## Fe$_{2}$(S$_{2}$)(SO$_{4}$)$_{2}$·22H$_{2}$O [P-1]
HSE06 results
calculated lowest direct bandgap: 1.77 eV

## Mg2FeOsO6 [R3]
r2SCAN+U results
largest atomic magnetic moment: 3.87 μB
net magnetization: 0.23 T